Calculated properties

| formula | method | remark | result |
|---|---|---|---|
| Ag(001) on BeAl2O4(100) (olivine structure) | r2SCAN+rVV10 with HSE06 band edges | - | Schottky barrier height for electrons 5.32 eV |
| fcc Pt(100)/cubic KZnF3(100) | r2SCAN+rVV10 with HSE06 band edges | this method failed a lab check: a barrier's change between two metals on one substrate | Schottky barrier height for electrons 3.62 eV; Schottky barrier height for holes 2.76 eV |
| Si(110) contacted by Sr5Si3 | r2SCAN with HSE06 band edges | - | Schottky barrier height for electrons 0.453 eV; Schottky barrier height for holes 0.666 eV |
| AlAs(110) contacted by Sc | r2SCAN with HSE06 band edges | this method failed a lab check: a barrier's change between two contacts on one III–V crystal; this method failed a lab check: a barrier's change between two nitrides or other such compounds on Si or Ge | Schottky barrier height for electrons 0.555 eV; Schottky barrier height for holes 1.44 eV |
| tetragonal CuAl2(101)/tetragonal AlGaAs2(100) [zincblende (110)] | r2SCAN+rVV10 with HSE06 band edges | this method failed a lab check: a barrier's change between two metals on one substrate | Schottky barrier height for electrons 0.826 eV; Schottky barrier height for holes 0.924 eV |
| AlB2-type ThNi2(10-11)/α-B6O(01-12) | r2SCAN+rVV10 with HSE06 band edges | this method failed a lab check: a barrier's change between two metals on one substrate | Schottky barrier height for electrons 0.967 eV; Schottky barrier height for holes 1.84 eV |
| MoTe2 monolayer/Y(10-10) interface | r2SCAN+rVV10 with HSE06 band edges | the sheet didn't stay whole; this method failed a lab check: a barrier's change between two contacts, against spectra | Schottky barrier height for electrons 0.752 eV; Schottky barrier height for holes 0.624 eV |
| YF3(111) with a W(110) overlayer | r2SCAN+rVV10 with HSE06 band edges | - | Schottky barrier height for electrons 3.70 eV |
| cubic VH2(111)/tetragonal Cu2HgSiTe4(001) | r2SCAN+rVV10 with HSE06 band edges | this method failed a lab check: a barrier's change between two metals on one substrate | Schottky barrier height for electrons 0.237 eV; Schottky barrier height for holes 0.457 eV |
| cubic BaMoO3(100)/tetragonal SrO2(001) | r2SCAN+rVV10 with HSE06 band edges | this method failed a lab check: a barrier's change between two metals on one substrate | Schottky barrier height for electrons 3.66 eV; Schottky barrier height for holes 1.05 eV |
| CsCl-type NdHg(100)/cubic BaZrO3(100) | r2SCAN+rVV10 with HSE06 band edges | this method failed a lab check: a barrier's change between two metals on one substrate; 4f levels left out | Schottky barrier height for electrons 0.198 eV; Schottky barrier height for holes 4.48 eV |
| Pm-3m FeNi3(100) on I4/mmm Ca4Bi2O(001) | r2SCAN+rVV10 with HSE06 band edges | this method failed a lab check: a barrier's change between two metals on one substrate | Schottky barrier height for electrons 0.162 eV; Schottky barrier height for holes 0.761 eV |